formula	space group	system	functional	remark	result
intermetallic CaAuInGa	C2/m	-	r²SCAN	-	cell volume per atom 21.6 Å^3/atom
Cu2ZnGaTe4 (copper zinc gallium telluride)	I-42m	manganese on the copper site (MnCu), 1 in 8	SevenNet-0 (machine-learned potential)	-	ΔE_sub -0.15 eV
BaSr3La4N4Se4	P1	-	SOGGA	doubtful: it includes the strain energy of another functional's geometry	E_f -1.55 eV atom⁻¹
LiLuTe2 (lithium lutetium telluride)	P-3m1	-	PBEsol	without LO-TO splitting	highest optical phonon frequency at Γ 283 cm-1
GdIS	Pmmn	sheet, 2 layers	r2SCAN+D3(BJ)	-	electron effective mass m* 5.28 mₑ
orthorhombic palladium monosilicide	-	germanium on the palladium site (GePd), 1 in 16	r²SCAN	-	lattice parameter along the a axis 5.555 Å; b-axis length 3.502 Å; unit-cell parameter c 6.173 Å; average bond length at the dopant site (10 nearest neighbors) 2.761 Å; relative change in volume per atom 1.709 %
Sc3Pd2Cu	P4/mmm	(110) surface, 6.9 Å film	r²SCAN	-	work function Φ 3.56 eV
HfTi2O (hafnium titanium oxide)	Cmmm	(1 0 0) slab, 4.6 Å film	HSEsol+SOC	-	DOS near EF (about ±0.2 eV) 0.325 states/eV per atom
BiCsSSe	R3m	-	r²SCAN	-	compression modulus 37 GPa
Cd2HfSnO6 (cadmium hafnium tin oxide)	R3	indium on the tin site (InSn), 1 in 4	optPBE-vdW	doubtful: the moment doesn't fit the electron count, so bands are partly filled on this k-mesh	M_tot per cell 0.810 Bohr magnetons; largest local spin magnetic moment μ_spin 0.048 Bohr magnetons
intermetallic MnFe3Ni4	P2/m	neutral manganese-on-nickel antisite defect (MnNi) (next to 8 Fe and 4 Ni), 32-atom cell, from the pure elements	r2SCAN+rVV10	-	formation enthalpy 0.72 eV
zinc-blende cadmium(II) sulfide	-	carbon on the sulfur site (CS), 1 in 16	HSE06	doubtful: it includes the strain energy of another functional's geometry	ΔE_sub 7.15 eV